Simulation summary

Crystal & Symmetry & System & Theory & Theoretical energy gap [eV] \\
\hline
trigonal Zn6S3Se2Te & #156 & +1.5% biaxial strain parallel to (0001) & HSEsol+SOC & 0.98 \\
tetragonal TiCoPtAl & #119 & - & SCAN & 0.00 \\
TaW2Mo & F-43m & - & LDA & 0.00 \\
La2PdSn & P4/mmm & - & PBEsol+DMFT & 0.00 \\
orthorhombic RhCu5 & #65 & [100], [001] shear strain component = +3.6% & HSE06 & 0.00 \\
trigonal BaMgAsH & #156 & - & DD-RSH-CAM & 2.52 \\
Ra2ZnF6 & P-3m1 & - & WC & 5.27 \\
HfZrMo3Cr & R3m & - & HSE06 & 0.00 \\
GaAlAs2 & Cm & - & HSE06 & 1.72 \\
rhombohedral Y4InAl2N7 & #160 & cell parameters taken from Sc4InAl2N7 & PBEsol0 & 2.06 \\
trigonal Cd4Zn2Se5Te & #156 & at 2 gigapascals & HSE06 & 0.78 \\
AlBNAs & R3m & -3% biaxial strain in the (11-20) plane, other dimensions held & HSE06 & 0.76 \\
rhombohedral Sc2YAl2N5 & #160 & - & evGW@r2SCAN & 1.30 \\
tetragonal Ir2PdGa3 & #123 & - & HSE12+SOC & 0.00 \\
orthorhombic WReSSe3 & #31 & - & LDA & 0.00 \\
KBa2BiO5 & Immm & -3% biaxial strain in the (010) plane, other dimensions held & MN12-SX & 3.40 \\